Simulation summary

At the LAK on r²SCAN geometries level, a Ga atom (bonded to 4 O; 3.72 Å from the defect) at an O vacancy (charge 0; the missing O was bonded to 2 In and 1 Ga; nearest metals In at 1.4 Å, Ga at 1.7 Å, In at 2.2 Å, Ga at 3.7 Å and Ga at 3.7 Å) in InGaZnO4 in the amorphous phase (remark: such values missed their lab check; a learned potential made the glass) shows a ⁷¹Ga QCC (C_Q) of 9.3 MHz.